First-principles data

Task: estimate the DFT-r2SCAN result for IrRuV2 (Immm, #71).
Answer: mean Bader atomic volume of vanadium 9.1 Å³, mean Bader atomic volume of ruthenium 16.7 Å³ and mean Bader atomic volume of iridium 19.3 Å³

Task: estimate the r2SCAN+rVV10 result for ordered W0.5Mo0.5TeS (P-6m2, #187).
Answer: mean Bader atomic volume of tungsten 13.7 Å³, mean Bader atomic volume of molybdenum 15.2 Å³, mean Bader atomic volume of tellurium 27.7 Å³ and mean Bader atomic volume of sulfur 22.4 Å³

Task: estimate the r2SCAN+rVV10 result for CaI8Na6 (Fm-3m, #225).
Answer: mean Bader atomic volume of sodium 10.1 Å³, mean Bader atomic volume of calcium 14.6 Å³ and mean Bader atomic volume of iodine 55.1 Å³

Q: What does DFT-r2SCAN give for LiS2Y (R-3m, #166)?
A: The mean Bader atomic volume of lithium is 4.0 Å³, the mean Bader atomic volume of yttrium is 14.1 Å³ and the mean Bader atomic volume of sulfur is 31.8 Å³.

Q: What does DFT-r2SCAN give for NiPdPtSn (P4/nmm)?
A: The mean Bader atomic volume of nickel is 11.2 Å³, the mean Bader atomic volume of palladium is 15.7 Å³, the mean Bader atomic volume of platinum is 18.4 Å³ and the mean Bader atomic volume of tin is 14.9 Å³.

Q: What does DFT-r2SCAN give for Ni3RhSi4 (Pm)?
A: The mean Bader atomic volume of nickel is 12.1 Å³, the mean Bader atomic volume of rhodium is 16.8 Å³ and the mean Bader atomic volume of silicon is 11.6 Å³.

Q: What does DFT-r2SCAN give for Co2PdPt3 (P4/mmm, #123)?
A: The mean Bader atomic volume of cobalt is 9.8 Å³, the mean Bader atomic volume of palladium is 14.2 Å³ and the mean Bader atomic volume of platinum is 16.6 Å³.

Q: What does DFT-r2SCAN give for BaAg3Si (P4/nmm)?
A: The mean Bader atomic volume of barium is 26.4 Å³, the mean Bader atomic volume of silver is 23.0 Å³ and the mean Bader atomic volume of silicon is 20.5 Å³.

Task: estimate the DFT-r2SCAN result for MgCu6Si2 (P4/mmm).
Answer: mean Bader atomic volume of magnesium 6.4 Å³, mean Bader atomic volume of copper 13.0 Å³ and mean Bader atomic volume of silicon 18.2 Å³

Task: estimate the DFT-r2SCAN result for TlRu(PO4)2 (R-3).
Answer: mean Bader atomic volume of thallium 31.9 Å³, mean Bader atomic volume of ruthenium 9.6 Å³, mean Bader atomic volume of phosphorus 2.9 Å³ and mean Bader atomic volume of oxygen 15.1 Å³

Q: What does DFT-r2SCAN give for Ba3Ag3Zn (C2/m)?
A: The mean Bader atomic volume of barium is 32.6 Å³, the mean Bader atomic volume of silver is 36.2 Å³ and the mean Bader atomic volume of zinc is 26.1 Å³.

Q: What does DFT-r2SCAN give for Hf2Ir3Sc (P4/mmm, #123)?
A: The mean Bader atomic volume of scandium is 9.8 Å³, the mean Bader atomic volume of hafnium is 12.2 Å³ and the mean Bader atomic volume of iridium is 22.9 Å³.

Task: estimate the DFT-r2SCAN result for LaZn2Al2 (I4/mmm).
Answer: mean Bader atomic volume of lanthanum 23.0 Å³, mean Bader atomic volume of zinc 22.5 Å³ and mean Bader atomic volume of aluminum 15.3 Å³

Task: estimate the r2SCAN+rVV10 result for C16H14S2 (P-1, #2).
Answer: mean Bader atomic volume of carbon 9.0 Å³, mean Bader atomic volume of hydrogen 6.5 Å³ and mean Bader atomic volume of sulfur 25.9 Å³

Task: estimate the DFT-r2SCAN result for IrSr2Zn6 (P-3m1, #164).
Answer: mean Bader atomic volume of strontium 18.2 Å³, mean Bader atomic volume of iridium 27.3 Å³ and mean Bader atomic volume of zinc 18.6 Å³

Task: estimate the r2SCAN+rVV10 result for Ni2RhSe6 (C2/m).
Answer: mean Bader atomic volume of nickel 10.5 Å³, mean Bader atomic volume of rhodium 15.2 Å³ and mean Bader atomic volume of selenium 21.7 Å³

Task: estimate the DFT-r2SCAN result for F5Rb4Tl (I4, #79).
Answer: mean Bader atomic volume of rubidium 26.0 Å³, mean Bader atomic volume of thallium 30.4 Å³ and mean Bader atomic volume of fluorine 17.5 Å³

Task: estimate the DFT-r2SCAN result for AsAu7 (Fm-3m, #225).
Answer: mean Bader atomic volume of gold 17.9 Å³ and mean Bader atomic volume of arsenic 16.6 Å³

Task: estimate the DFT-r2SCAN result for Al3SiY4 (Imm2, #44).
Answer: mean Bader atomic volume of yttrium 18.5 Å³, mean Bader atomic volume of aluminum 28.6 Å³ and mean Bader atomic volume of silicon 33.7 Å³

Task: estimate the DFT-r2SCAN result for Au4Pd3Zn (C2/m, #12).
Answer: mean Bader atomic volume of palladium 15.7 Å³, mean Bader atomic volume of gold 17.3 Å³ and mean Bader atomic volume of zinc 11.8 Å³

Task: estimate the r2SCAN+rVV10 result for F2H4N2Si (C2/m, #12).
Answer: mean Bader atomic volume of silicon 2.7 Å³, mean Bader atomic volume of nitrogen 13.1 Å³, mean Bader atomic volume of hydrogen 2.9 Å³ and mean Bader atomic volume of fluorine 13.1 Å³

Q: What does DFT-r2SCAN give for Hf2In3Pd4 (P-3m1, #164)?
A: The mean Bader atomic volume of hafnium is 14.2 Å³, the mean Bader atomic volume of palladium is 19.9 Å³ and the mean Bader atomic volume of indium is 18.5 Å³.

Task: estimate the r2SCAN+rVV10 result for NbTa2Te6 (C2/m, #12).
Answer: mean Bader atomic volume of tantalum 15.6 Å³, mean Bader atomic volume of niobium 15.9 Å³ and mean Bader atomic volume of tellurium 33.3 Å³

Task: estimate the DFT-r2SCAN result for As2CuTi (P4/nmm, #129).
Answer: mean Bader atomic volume of titanium 10.6 Å³, mean Bader atomic volume of copper 12.3 Å³ and mean Bader atomic volume of arsenic 19.7 Å³